{"formula": "triclinic Ga₄SeSTe₄", "sg": "P1", "xc": "vdW-DF-cx", "heat of formation [eV per atom]": -0.41}
{"formula": "monoclinic Sr₄Pt", "sg": "P2/m", "xc": "HISS", "mean density of states in a window of roughly ±0.2 eV centred on EF [states/eV per atom]": 0.622}
{"formula": "trigonal MgYIr₂Ge₂", "sg": "P-3m1", "xc": "DFT-HSE06", "B0 [GPa]": 127}
{"formula": "tetragonal CdHg₂Zn₂Se₅", "sg": "I-4m2", "xc": "CAM-B3LYP", "volume [A^3/atom]": 26.8}